Si_S in free-standing monolayer 2H-MoS₂; r²SCAN+rVV10 (remark: such values missed their lab check); E(2+/+) - E_VBM: -0.65 eV; E_CBM - E(2+/+): 2.42 eV; (+2/+1) charge transition level relative to the vacuum level: -6.81 eV; E(+/0) - E_VBM: -0.34 eV; donor ionization energy (+/0): 2.11 eV; (+1/0) charge transition level relative to the vacuum level: -6.50 eV